| crystal | system | method | mean energy of adsorption per adsorbed species at 9.9 nm⁻² (more negative = stronger binding, zero = unbound) [eV] |
|---|---|---|---|
| CH₃ adsorbed on Rh(111) | 1.01 nm² cell | optB88-vdW//rev-vdW-DF2 | -1.74 |